* cubic caesium antimonide (Fm$\bar{3}$m): PBEsol lattice parameter along the a axis 9.044 Å, crystallographic density D$_x$ 4.673 g/cm3, nearest-neighbor distance averaged over all atoms 3.916 Å, minimum first-shell distance around Cs 3.916 Å, longest center-to-vertex distance in the Cs coordination polyhedron 3.916 Å; vs lab value: a = 9.14 Å (cubic), density 4.4 g/cm³ (cubic)
* AuNiO2 (P63/mmc), +1.5% uniaxial strain along [1-100]: PBEsol lattice parameter along the a axis 2.950 Å, unit-cell edge length c 12.02 Å, crystallographic density D$_x$ 10.66 g/cm3, nearest-neighbor distance averaged over all atoms 1.964 Å, minimum first-shell distance around Au 2.045 Å, longest center-to-vertex distance in the Au coordination polyhedron 2.045 Å